DFT results

| crystal | space group | system | theory | remark | oxygen-17 hyperfine interaction tensor eigenvalue closest to zero [MHz] | ¹⁷O A-tensor eigenvalue of intermediate magnitude [MHz] | ¹⁷O HFC principal value A_ii (greatest in magnitude) [MHz] | core-polarization contribution to the ¹⁷O isotropic hyperfine coupling constant [MHz] |
|---|---|---|---|---|---|---|---|---|
| m-zirconia | - | interstitial O neighboring interstitial O, charge +1, spin 1/2, about C1 symmetry, nucleus: O with 1 O at 1.45 Å and 3 Zr at 2.19 to 2.30 Å, part of the defect, 4.73 Å from the atom with the most spin | HSE06 hybrid DFT | - | -0.06 | 0.10 | 0.19 | -0.03 |
| Si2N2O | Cmc21 | C on N's site next to a vacancy of N, charge +3, spin 1/2, about C1 symmetry, nucleus: O with 2 Si at 1.61 to 1.64 Å, 2.76 Å from the atom with the most spin | HSE06 hybrid DFT | - | -14.0 | -14.0 | -24.5 | 2.40 |
| monoclinic HfO2 | P21/c | C on O's site next to F on O's site, charge 0, spin 1/2, on the O site with 4 Hf at a mean 2.20 Å and the O site with 3 Hf at a mean 2.08 Å, about C1 symmetry, nucleus: O with 3 Hf at 2.04 to 2.16 Å, 2.99 Å from the atom with the most spin | HSE06 hybrid DFT | this charge is never the stable one | -1.90 | -2.10 | -12.5 | 2.72 |
| alpha-alumina | R-3c, rhombohedral | Al-site vacancy, charge -1, spin 1, about C1 symmetry, nucleus: O with 3 Al at 1.77 to 1.84 Å, 3.12 Å from the atom with the most spin | HSE06 hybrid DFT | - | -0.65 | -1.12 | -12.8 | 3.29 |
| quartz (silica) | P3_221, trigonal | Zr substitutional on Si neighboring interstitial O, charge +2, spin 1, about C1 symmetry, nucleus: O with 2 Si at 1.61 to 1.62 Å, 2.57 Å from the atom with the most spin | HSE06 hybrid DFT | - | -0.02 | 0.02 | -4.17 | 0.81 |
| hafnon (hafnium silicate) | - | Ge substitutional on Hf, charge -1, spin 1/2, about C2v symmetry, nucleus: O with 1 Si at 1.62 Å, 1 Ge at 2.17 Å and 1 Hf at 2.18 Å, 2.17 Å from the atom with the most spin, mean of 2 alike | HSE06 hybrid DFT | this charge is never the stable one | -82.0 | -82.2 | -119 | 8.96 |
| anatase (titanium dioxide) | - | Al substitutional on Ti, charge +1, spin 1, about Cs symmetry, nucleus: O with 3 Ti at 1.92 to 2.00 Å, 2.78 Å from the atom with the most spin, mean of 2 alike | HSE06 hybrid DFT | a lower, rearranged state exists | -0.62 | -0.70 | -8.91 | 2.24 |
| wurtzite zinc oxide | - | interstitial N, charge +1, spin 1, about Cs symmetry, nucleus: O with 4 Zn at 1.93 to 1.98 Å, 2.95 Å from the atom with the most spin, mean of 2 alike | HSE06 hybrid DFT | - | -3.13 | -3.34 | -10.1 | 1.76 |
| rock-salt magnesium oxide | - | interstitial H neighboring interstitial H, charge +1, spin 1/2, about D2h symmetry, nucleus: O with 6 Mg at 2.09 to 2.11 Å, 2.75 Å from the atom with the most spin, mean of 2 alike | HSE06 hybrid DFT | this charge is never the stable one | -6.51 | -6.52 | -11.3 | 1.09 |
| β-gallium oxide | C2/m, monoclinic | Mg substitutional on Ga, charge 0, spin 1/2, on the Ga site with 6 O at a mean 2.00 Å, about C1 symmetry, nucleus: O with 2 Ga at 1.92 to 2.09 Å and 1 Mg at 2.15 Å, with the most spin | HSE06 hybrid DFT | - | 75.9 | 78.3 | -311 | 110 |
| rutile GeO2 | P42/mnm | vacancy of Ge, charge -3, spin 1/2, about C1 symmetry, nucleus: O with 3 Ge at 1.87 to 1.91 Å, 2.65 Å from the atom with the most spin | HSE06 hybrid DFT | - | -0.27 | -0.55 | -12.0 | 2.78 |
| bixbyite indium oxide | Ia-3, cubic | Sn substitutional on In neighboring an In-site vacancy, charge -1, spin 1/2, on the In site with 6 O at a mean 2.18 Å and the In site with 6 O at a mean 2.19 Å, about C1 symmetry, nucleus: O with 3 In at 2.20 to 2.28 Å, with the most spin | HSE06 hybrid DFT | this charge is never the stable one | 75.3 | 76.2 | -301 | 109 |
| β-silicon nitride | - | C substitutional on N neighboring interstitial O, charge +2, spin 1/2, on the N site with 3 Si at a mean 1.73 Å, about C1 symmetry, nucleus: O with 1 C at 1.38 Å and 2 Si at 1.78 to 1.81 Å, part of the defect, 1.38 Å from the atom with the most spin | HSE06 hybrid DFT | - | 2.34 | 4.20 | -24.9 | 4.76 |
| hexagonal lanthanum oxide | - | La-site vacancy, charge -2, spin 1/2, about Cs symmetry, nucleus: O with 4 La at 2.36 to 2.55 Å and 1 O at 2.41 Å, part of the defect, 2.41 Å from the atom with the most spin | HSE06 hybrid DFT | this charge is never the stable one; the state is in doubt | 4.70 | 5.24 | -134 | 40.4 |
| monoclinic IGZO | P2/m, monoclinic | Li substitutional on Zn neighboring a N substitutional on O, Ga and Zn ordered in rows, charge +1, spin 1/2, on the O site with 2 Ga and 2 Zn at a mean 2.03 Å, about C1 symmetry, nucleus: O with 2 Ga at 1.89 to 1.90 Å, 1 Li at 2.00 Å and 1 Zn at 2.21 Å, 3.35 Å from the atom with the most spin | HSE06 hybrid DFT | this charge is never the stable one | -3.68 | -3.71 | -11.4 | 2.03 |
| cubic yttrium oxide | - | interstitial O, charge -1, spin 1/2, about C1 symmetry, nucleus: O with 4 Y at 2.26 to 2.46 Å and 1 O at 2.29 Å, part of the defect and with the most spin | HSE06 hybrid DFT | this charge is never the stable one | 57.1 | 58.4 | -252 | 88.2 |